RPBE run on a single Nb adatom on Ni(100) finished: nearest-neighbor Ni distance at the lowest-energy site = 2.33 Å, elevation above the unadsorbed surface's outermost atom at the energetically lowest site = 1.51 Å, QTAIM (Bader) charge at the minimum-energy site = 0.83 e, abs(μ_spin) on the adatom (Hirshfeld, lowest site) = 0.33 Bohr magnetons